Calculated properties

HgPb$_{2}$I$_{3}$Cl (space group No. 8) / r2SCAN (remark: doubtful: the cell and its end members may not have kept one structure) / ΔE$_{mix}$ vs. C2/m HgPb$_{2}$Cl$_{4}$ and C2/m HgPb$_{2}$I$_{4}$ 8.739 meV per atom